Simulation summary

r2SCAN gives Y4NiRh2 intermetallic (space group #166) a mean Bader charge (Y) of 1.50 e, a mean Bader charge (Ni) of -1.29 e and a mean Bader charge (Rh) of -2.35 e.

r2SCAN predicts that MgAu3 intermetallic (space group #139) has a mean Bader charge (Mg) of 1.65 e and a mean Bader charge (Au) of -0.55 e.

r2SCAN+rVV10 gives NaAg4Br6 (sodium silver bromide) (space group #38) a mean Bader charge (Na) of 0.86 e, a mean Bader charge (Ag) of 0.57 e and a mean Bader charge (Br) of -0.52 e.

r2SCAN+U predicts that RbCeCoF6 (rubidium cerium cobalt fluoride) (space group #74) has a mean Bader charge (Rb) of 0.92 e, a mean Bader charge (Ce) of 2.35 e, a mean Bader charge (Co) of 1.53 e and a mean Bader charge (F) of -0.80 e.

r2SCAN+rVV10 predicts that SbTe3 (space group Pmmm) has a mean Bader charge (Sb) of 0.27 e and a mean Bader charge (Te) of -0.09 e.

r2SCAN predicts that Cr2Pd8Ge (space group Immm) has a mean Bader charge (Cr) of 0.99 e, a mean Bader charge (Pd) of -0.32 e and a mean Bader charge (Ge) of 0.62 e.

r2SCAN+rVV10 predicts that alpha-BiBr (space group C2/m) has a mean Bader charge (Bi) of 0.56 e and a mean Bader charge (Br) of -0.56 e.

r2SCAN+U predicts that MgCo2P2O8F2 (space group #2) has a mean Bader charge (Mg) of 1.78 e, a mean Bader charge (Co) of 1.88 e, a mean Bader charge (P) of 3.89 e, a mean Bader charge (O) of -1.47 e and a mean Bader charge (F) of -0.78 e.

r2SCAN+U gives FrMnF4 (francium manganese fluoride) (space group #85) a mean Bader charge (Fr) of 0.95 e, a mean Bader charge (Mn) of 2.04 e and a mean Bader charge (F) of -0.75 e.

r2SCAN+U+rVV10 gives CsCdTiCl6 (cesium cadmium titanium chloride) (space group #5) a mean Bader charge (Cs) of 0.90 e, a mean Bader charge (Cd) of 1.23 e, a mean Bader charge (Ti) of 1.94 e and a mean Bader charge (Cl) of -0.68 e.

r2SCAN+U+rVV10 gives KVCl5 (potassium vanadium chloride) (space group #44) a mean Bader charge (K) of 0.90 e, a mean Bader charge (V) of 1.91 e and a mean Bader charge (Cl) of -0.56 e.

r2SCAN gives MgGa5Al intermetallic (space group #123) a mean Bader charge (Mg) of 1.58 e, a mean Bader charge (Ga) of -0.53 e and a mean Bader charge (Al) of 1.08 e.